Computed values

According to DFT-r2SCAN, Ag on Mg's site in MgAl2O4 spinel (space group Fd-3m) (remark: this charge state isn't settled) has a net atomic charge of Ag from Bader analysis, defect charge state +1 of 1.12 e.